Simulation summary

Within DFT-HSE06, a V_{O} center in o-hafnium(IV) oxide in Pca21 (on O bonded to 4 Hf at 2.18 Å on average, magnetization 0 μB per cell at charge +2 and 1 μB per cell at charge +1, not the lowest-energy form at charge +1) is found to have a ΔQ in the one-dimensional configuration coordinate diagram (+2/+1) of 5.38 amu^½ Å and a max. atomic displacement, +2/+1 of 0.30 Å.

Within DFT-r2SCAN, As on N's site in β-Si3N4 in P63/m (on the N site with 3 Si neighbours at a mean 1.74 Å, net spin 0 μB at charge 0 and 1 μB at charge -1) (remark: one charge is never the lowest (negative U)) is found to have a ΔQ in the one-dimensional configuration coordinate diagram (0/-1) of 2.65 amu^½ Å and a max. atomic displacement, 0/-1 of 0.27 Å.